First-principles data

Q: What does DFT (LDA) give for Mg2Cd4S3Se3 (P3m1) (-1% biaxial strain in the (0001) plane)?
A: The strain energy is 1.519 meV atom⁻¹ and the mean in-plane stress (negative in compression) is -0.951 GPa.

Task: estimate the DFT (LDA) result for monoclinic Ba3HfTi2P6 (C2/m) (remark: doubtful: it includes the strain energy of another functional's geometry).
Answer: enthalpy of formation -1.03 eV/atom

Task: estimate the OFR2 result for Nb2CN (Imm2).
Answer: volume per atom 11.1 Å³ per atom

Task: estimate the hybrid DFT (HSE06) result for tetragonal Ti2ZnPb (P4/mmm).
Answer: C13 75.29 GPa, C33 174.4 GPa, C44 89.50 GPa, Hill-averaged Poisson ratio 0.243, speed of sound (longitudinal, polycrystalline) 4.799 km s⁻¹ and S-wave velocity of the polycrystalline material 2.796 km s⁻¹

Q: What does SCAN give for trigonal Pd9Al2Sn (P-3m1) (remark: doubtful: it includes the strain energy of another functional's geometry)?
A: The E_mix (ref. Pd3Sn and Pd3Al, both Pm-3m) is 14.71 meV atom⁻¹.

Task: estimate the r²SCAN0+SOC result for tetragonal Ga2Al2B3P7 (I-4m2) (lattice parameters set to Ga2Al2B3As7 values).
Answer: calculated band gap Eg 2.51 eV

Task: estimate the PET-OMat-S (machine-learned potential) result for La2NiO2 (I4/mmm).
Answer: volume per atom 20.8 Å³ per atom

Task: estimate the vdW-DF3-opt2 result for orthorhombic SnBi3 (Pmm2).
Answer: density of states N(E) averaged over approximately EF ± 0.2 eV 0.644 states/eV per atom

Q: What does r²SCAN+rVV10 give for cubic IrCu2Al (F-43m)?
A: The volume per atom is 12.6 Å³ per atom.

Task: estimate the DFT (LDA) result for trigonal Rb3HCl2 (P-3m1).
Answer: conduction-band effective mass 0.45 mₑ

Q: What does DFT-PBEsol give for monoclinic K2AgTlI4 (P2/m)?
A: The lowest zone-center optical phonon frequency (negative if imaginary) is -31.10 cm⁻¹, the one-third of the trace of the high-frequency dielectric tensor is 4.359 and the long-wavelength index of refraction (isotropic average) is 2.088.

Task: estimate the rVV10 result for WMoTe4 (R3m).
Answer: volume per atom 26.7 Å³ per atom